{"formula": "SnZnN₂", "sg": "#26", "xc": "HSE03", "remark": "doubtful: it includes the strain energy of another functional's geometry", "ΔE vs. Pna21 order [meV atom⁻¹]": 1.820}